Crystal, Symmetry, Method, Result
Sc8ZnGa2, C2/m, DFT-r2SCAN, 4p-projected electron count per Ga site in the occupied bands 2.9; Ga 4p-band center vs. EF (occupied states) -2.07 eV
SrCa3Pt, Cmmm, DFT-r2SCAN, 5d-projected electron count per Pt site in the occupied bands 9.6; Pt 5d-band center vs. EF (occupied states) -3.07 eV
WMo, P4/nmm, DFT-r2SCAN, 5d-projected electron count per W site in the occupied bands 4.9; W 5d-band center vs. EF (occupied states) -3.17 eV; 4d-projected electron count per Mo site in the occupied bands 5.2; Mo 4d-band center vs. EF (occupied states) -3.05 eV
ZrCrP, Pnma, DFT-r2SCAN, 4d-projected electron count per Zr site in the occupied bands 3.3; Zr 4d-band center vs. EF (occupied states) -2.72 eV; 3d-projected electron count per Cr site in the occupied bands 5.1; Cr 3d-band center vs. EF (occupied states) -2.31 eV; 3p-projected electron count per P site in the occupied bands 3.8; P 3p-band center vs. EF (occupied states) -4.77 eV
BaLaRh2N2, P-4m2, DFT-r2SCAN, 5p-projected electron count per Ba site in the occupied bands 5.9; Ba 5p-band center vs. EF (occupied states) -13.19 eV; 5d-projected electron count per La site in the occupied bands 1.7; La 5d-band center vs. EF (occupied states) -2.74 eV; 4f-projected electron count per La site in the occupied bands 0.2; La 4f-band center vs. EF (occupied states) -2.10 eV
La2Ga3Al, Fmmm, DFT-r2SCAN, 5d-projected electron count per La site in the occupied bands 2.0; La 5d-band center vs. EF (occupied states) -1.65 eV; 4f-projected electron count per La site in the occupied bands 0.1; La 4f-band center vs. EF (occupied states) -1.42 eV; 4s-projected electron count per Ga site in the occupied bands 1.0; Ga 4s-band center vs. EF (occupied states) -6.62 eV
BaHoFe4O7, P1, r2SCAN+U, 2p-projected electron count per O site in the occupied bands 5.2; band center ε_2p − E_VBM of occupied O states -4.10 eV
Fe7Ni, Im-3m, DFT-r2SCAN, 3d-projected electron count per Fe site in the occupied bands 6.8; Fe 3d-band center vs. EF (occupied states) -2.51 eV; 3d-projected electron count per Ni site in the occupied bands 8.7; Ni 3d-band center vs. EF (occupied states) -3.12 eV